Calculated properties

AlCu3 in Pmmn, freestanding (100) thin film (t = 0.84 nm), 4 atomic planes, setting with b longer than a, at 300 K, conduction along [010] by PBEsol on rescaled r²SCAN geometries (remark: not checked against measurements) → ballistic conductance per width (Fermi level shifted by -0.2 eV) 10.7 G₀/nm, ballistic conductance per width (Fermi level shifted by -0.1 eV) 10.1 G₀/nm, ballistic conductance per width (Fermi level shifted by +0.1 eV) 10.4 G₀/nm, ballistic conductance per width (Fermi level shifted by +0.2 eV) 10.6 G₀/nm
reaction Hf(MeCp)(CH3)* → Hf(MeCp)* + CH3* on Hf/N-terminated HfN(100) by harmonic transition-state theory on r²SCAN+rVV10//rev-vdW-DF2 (remark: the same calculation in rev-vdW-DF2 missed its lab check on barriers) → log10 of the forward rate constant in s⁻¹ (200 °C) -0.1, log10 of the forward rate constant in s⁻¹ (300 °C) 2.1, log10 of the forward rate constant in s⁻¹ (400 °C) 3.7, log10 of the backward rate constant in s⁻¹ (300 °C, per site at unit coverages) 7.2
titanium disilicide in Fddd, Sb_{i} diffusion, axes labelled in order of increasing length, a to c by PBEsol on r²SCAN geometries (remark: not checked against measurements) → migration barrier (in all three dimensions) 2.17 eV, solution energy at the highest saddle (against bulk Sb) 5.43 eV
ZnO (P63mc) with Nb on 1.39% of the Zn sites (5.9×10²⁰ cm⁻³), periodic array of neutral dopants, at the undoped r2SCAN lattice, site symmetry m, no spin-orbit coupling by LAK on r²SCAN geometries (remark: not checked against measurements; another form is close in energy, and other methods may prefer it) → Fermi level above the conduction band edge (undoped host with as many electrons in jellium) 1.185 eV
amorphous Ga-Zn oxide (Ga:Zn = 5:1), O atom (bonded to 2 Ga and 1 Zn; 3.83 Å from the defect) at interstitial H (charge -1; as H on metal; nearest metals Zn at 1.7 Å, Ga at 1.7 Å, Zn at 2.8 Å, Ga at 3.1 Å and Ga at 3.1 Å) by r2SCAN (remark: such values missed their lab check; a learned potential made the glass; usually not the lowest form at this charge) → quadrupole coupling C_Q of ¹⁷O 5.84 MHz, field-gradient asymmetry η 0.58
bare Cu(100) surface, ordered monolayer of the phosphonic acid C6H6F9O3P (R-PO(OH)2 → RPO3H* + ½ H2, R = 1H,1H,2H,2H-perfluorohexyl) by rev-vdW-DF2 (remark: this kind of calculation missed its lab check) → packing density with the lowest energy per molecule (out of 2.25, 2.63 and 3.16) 2.63 molecules/nm²
Si dangling bond back-bonded to two Si and one O near the SiO2/Si(001) interface, 1.2 Å into the Si from interface 1, total charge 0, reaction: Si-H → bare Si + H on a nearby anion by RPBE (remark: one path at one site in one model; the same calculation in HSE06 missed its lab check) → forward barrier 2.61 eV
amorphous oxide with a metal composition of In:Ga:Zn = 2:1:1, In atom (with a share of the trapped electrons; neighbours O at 2.10, 2.13, 2.25 and 2.35 Å; nearest metal Ga at 2.65 Å; 1.73 Å from the defect) at an O vacancy with one H 2.6 Å away (charge -1; as H on metal; the missing O was bonded to 1 In, 1 Ga and 2 Zn; the metals nearest to the vacant site are Ga at 1.6 Å, In at 1.7 Å, Zn at 2.2 Å, Zn at 2.3 Å and Zn at 3.6 Å) by HSE06 on r²SCAN geometries (remark: such values missed their lab check, which had only other elements; a learned potential made the glass; metals trap two of the electrons, and in HSE06 such forms are almost never as stable as charge +1; the sign means little, as η is near 1) → quadrupole coupling C_Q of ¹¹⁵In -262 MHz, field-gradient asymmetry η 0.93
AlN(10-10), with one OH on each top Al and one H on each top N, band of the rock of CH3 bonded to N (the highest in wavenumber of 3 such; 3 modes per cell) at the reacting site after the step O-H* + Hf(NMe2)4 → O-Hf(NMe2)3* + HNMe2, 0.9 nm² cell by r²SCAN+rVV10 (remark: noisy force constants; the product may have lower forms) → share of the named motion in the band 70 %
GaAlAs2 (P-4m2) with S on 1.56% of the As sites (3.4×10²⁰ cm⁻³), ordered alloy, periodic array of neutral dopants, at the undoped r2SCAN lattice, no spin-orbit coupling by TASK on r²SCAN geometries (remark: the same calculation in HSE06 missed its lab check; the sampled k-points may miss some valleys) → Fermi level above the valence band edge 2.306 eV, optical effective mass of the electrons 0.286 m_e, unscreened plasma energy 1.28 eV
wurtzite ZnO with Ga on 12.5% of the cation sites and compensating vacancies on 6.25% of the cation sites, stress-free, one quasi-random Zn39Ga6O48 cell by LDA (remark: not checked against measurements) → electromechanical coupling kt² 9.7 %
Pca2_1 Hf0.5Zr0.5O2(111) ferroelectric capacitor with Pt(111) electrodes under short-circuit boundary conditions, 6 cation planes thick, ordered alloy, fcc Pt strained to fit the film, abrupt single-domain model, polarization counted from cubic fluorite, with 1/2 H added for each outermost cation at its top interface, polarized toward the top interface, at the interface that the polarization points toward by r²SCAN+rVV10 (remark: not checked against measurements; an electrode reconstructed) → areal density of contacts from the film's H to the electrode's Pt 6.6 per nm², shortest length of contacts from the film's H to the electrode's Pt 1.77 Å, mean length of contacts from the film's H to the electrode's Pt 1.83 Å, areal density of contacts from the film's O to the electrode's Pt 4.4 per nm², shortest length of contacts from the film's O to the electrode's Pt 2.10 Å, mean length of contacts from the film's O to the electrode's Pt 2.13 Å
4H-SiC(000-1), with one H on each top C atom, after replacing 12.2 H per nm² by I, reaction H(surface) + HI(g) → I(surface) + H2(g), 0.98 nm² cell by r²SCAN+rVV10 (remark: this method missed its lab check on metals; a rebuilt layer, which a real surface needn't reach; on the hexagonally stacked one of this polytype's two terraces) → mean reaction energy (from zero up to this coverage) 1.74 eV, mean reaction energy (from 9.2 per nm² up to this coverage) 1.88 eV
Zn at the metal/ceramic-type coincidence boundary joining Ir(111) to the Si-terminated (111) face of 3C-SiC, one solute atom per 0.77 nm², with SiC strained 1.9% and 1.9% to fit a 4:3 surface-cell match at 30° rotation by r2SCAN (remark: not checked against measurements; an idealized interface, with no sites tried inside the SiC; the conductor would break within itself first; includes a transfer of charge that parted faces wouldn't have) → free-surface segregation energy from a substitutional site in bulk Ir (negative if bound) (solute on the SiC fracture surface) -0.41 eV
an O vacancy near the interface of SiO2 on the polar faces of 4H-SiC (model 3), 1.9 Å into the amorphous SiO2 from interface 1, the Si face, (0001), of 4H-SiC against SiO2, total charge 0, reaction: Si-Si + H2 → Si-H + H-Si by r2SCAN (remark: one path at one site in one model; the reactants have a lower arrangement; not checked against measurements) → energy of the initial state relative to the neutral site alone and H2 in the gas 0.05 eV
SnSSe on GaSe with the S plane at the interface (S-Sn-Se upward), AbbA CaB stacking, stacking order: bottom → top, anions: uppercase, in-plane lattices: strained to match by rev-vdW-DF2 (remark: not checked against measurements) → electrostatic potential step (vacuum above minus below) 240.1 mV, interlayer shear mode of rigid layers 15.0 cm-1, interlayer breathing mode of rigid layers 26.7 cm-1
cristobalite-like germanium(IV) selenide in I-42d, interstitial W (W_{i}), using elemental reference phases for the atomic chemical potentials by rev-vdW-DF2 with HSE06 band edges (remark: a lower state may be missing; not checked against measurements) → formation energy with Fermi level in mid gap 2.05 eV, most stable charge with Fermi level in mid gap 0.00 e
RuSi in Pm-3m, I trapped at a vacancy of Si, I next to 8 Ru and 6 Si, including the vacancy's formation, I taken from HI with release of H2, removed Si referred to the pure element by r2SCAN (remark: not checked against measurements) → solution energy (without zero-point energy) 6.55 eV, solution energy (with zero-point energy) 6.58 eV
C(CH2)CHCHCHCH ring adsorbed on Rh(100) by detailed balance with unit sticking on r²SCAN+rVV10//rev-vdW-DF2 (remark: the same calculation in rev-vdW-DF2 missed its lab check on binding energies) → log10 of the desorption rate constant in s⁻¹ (200 °C) -30.0, log10 of the desorption rate constant in s⁻¹ (300 °C) -21.5, log10 of the desorption rate constant in s⁻¹ (400 °C) -15.6
additional N atom in a-Ru37Ta37N26, in one cell, at the highest saddle of the easiest endless path, with nearby atoms Ru 1.90, Ru 1.90, Ru 2.13, Ta 2.15, Ta 2.46 Å away by r2SCAN (remark: a learned potential made the glass) → imaginary vibrational frequency of N in the fixed host (lowest of three modes) 218 cm⁻¹, vibrational frequency of N in the fixed host (middle of three modes) 377 cm⁻¹, vibrational frequency of N in the fixed host (highest of three modes) 799 cm⁻¹
a free-standing (-111) film of 6 cation layers cut from monoclinic (P21/c) Hf0.5Zr0.5O2, Hf and Zr in alternate planes, with 2 H2O taken up on each face, doped with 2 Y for Hf and 1 O vacancy per 44 Å² cell, dopants in the second cation layer at the face with the higher vacuum level before doping by r²SCAN+rVV10 (remark: not checked against measurements) → solution energy (taking up bixbyite Y2O3 and giving off monoclinic HfO2) 0.546 eV per Y
Si3N4/GaN system (polar GaN orientations), N atom (bonded to 4 Ga at 1.93 to 1.98 Å; 3.1 Å from the defect's centre; 6.0 Å into the GaN from the interface at the N face (000-1) of GaN) at an N vacancy (charge +1; 6.0 Å into the GaN from the interface at the N face (000-1) of GaN) in a stack by PBEsol ΔSCF on HSE06 geometries (remark: atoms' shifts narrowly missed their lab check; one small model of the interface) → core-level N 1s binding-energy shift (relative to the mean line inside the GaN without the defect) 0.45 eV, initial-state part of the N 1s shift (relative to the mean line inside the GaN without the defect) 0.52 eV, final-state (screening) part of the N 1s shift (relative to the mean line inside the GaN without the defect) -0.07 eV
(0001) surface of β-Si3N4 bearing 6.0 NH2 and 6.0 NH per square nanometer, those unreacted N-H bonds that were held in place (23 per cell) around the step N-H* + SiH2I2 → N-SiH2I* + HI, A_cell = 1.5 nm² by finite-field PBEsol (remark: not checked against measurements; each bond is taken as a local mode) → summed infrared intensity of their stretches (before the step, field normal to the surface) 214 km/mol
Ru(CH2CHCHCH2)(CO)3* → Ru(CH2CHCHCH2)(CO)2* + CO* on NH/Ru(0001) (NH precoverage = 7.5 nm⁻²), lateral cell area: 1.59 nm² by harmonic transition-state theory on rev-vdW-DF2 (remark: this method missed its lab check on clean surfaces' barriers; a ligand is bound by another atom than usual; the layer has a lower arrangement that the search missed; may be too fast, as any rise to the separated fragments isn't counted) → log10 of the forward rate constant in s⁻¹ (200 °C) 11.3, log10 of the forward rate constant in s⁻¹ (300 °C) 11.6, log10 of the forward rate constant in s⁻¹ (400 °C) 11.9
a 2-atom In cluster on α-cristobalite SiO2(101) with 2.4 OSiMe3 and 2.4 OH per nm², unreacted with the surface by HSE06+D3(BJ)//r²SCAN+rVV10 (remark: the same calculation in r2SCAN+rVV10 missed its lab check; may include a change of the surface itself; an atom lies within the surface; the flat form isn't level) → energy of the heaped or upright form less the flat-lying form 0.08 eV
clean Ta(110) surface, C atom (bonded to 3 H and Si; one of 3 alike) of intact adsorbed SiMe3(NMe2), adsorbed at a surface density of 0.81 × 10¹⁴ per cm² by r²SCAN ΔSCF on r²SCAN+rVV10 geometries (remark: not checked against measurements) → initial-state part of the C 1s shift (relative to C bonded to 3 H and Si in gaseous SiMe3(NMe2), after adding the adsorbate-free surface's work function) 1.90 eV
tantalum(III) nitride in P-6m2, vacancy-mediated Na diffusion, substitutional on the Ta site, paired with V_Ta by r2SCAN (remark: a structure wasn't relaxed in its final electronic state) → Bader charge of Na (in the lowest state) 0.80 e, magnetic moment of Na (in the lowest state) 0.01 μB, relaxation volume (in the lowest state) -3.6 Å³, shortest Na-N distance (in the lowest state) 2.26 Å, shortest Na-Ta distance (in the lowest state) 2.78 Å
oxygen vacancy near the interface of (1-100)-oriented GaN with SiO2, at a depth of 0.7 Å in amorphous SiO2 from interface 1, with 1 Ga and 1 Si nearest neighbors by HSE06 (remark: one site in one model; this method missed its lab check; includes rebonding) → vertical level above valence band of GaN (charge +1 to +2) 1.05 eV, mass-weighted displacement ΔQ between the charge states (+2/+1) 12.8 amu^½ Å
zb-ZnO supercell with Na substituted at 4.17% of the cation positions and 2.08% of the O positions emptied to compensate, stress-free, Zn46Na2O47 SQS supercell, one configuration by r²SCAN+rVV10 → volume per cation site 23.71 Å³
bare CoSi2(111), ending in a Si-Co-Si trilayer, ordered monolayer of the amine C6H7N (R-NH2 → RNH2*, R = phenyl) by optB88-vdW on rev-vdW-DF2 geometries (remark: this kind of calculation missed its lab check; at one density or more, not every molecule is bonded to the surface) → packing density with the lowest energy per molecule (out of 3.28 and 4.1) 3.28 molecules/nm²
isolated slab with 8 metal-atom layers built from bulk non-polar Pbcn Hf0.5Zr0.5O2 in the (101) orientation, indices in the a, b, c = 4.9, 5.7, 5.2 Å setting, Hf/Zr alternating plane by plane, after adsorption of 3 H2O per side per 41 Å² cell by r²SCAN+rVV10 (remark: not checked against measurements; the bare film is only metastable; sensitive to the arrangement of H) → change in ionisation energy from the bare film (from the bulk band edge, mean of both faces) -0.90 eV
zirconium trialuminide in I4/mmm, freestanding (001) thin film (t = 2.8 nm), D0₂₃, 19 atomic layers, symmetric Al termination, cleaved 2.14 Å above the next Al–Zr plane by RPBE on rescaled r²SCAN geometries (remark: not checked against measurements) → excess energy over the bulk crystal (0 K, surplus atoms referred to Al metal) 0.095 eV/atom, excess energy per nominal surface area (0 K, surplus atoms referred to Al metal) 1.21 J/m²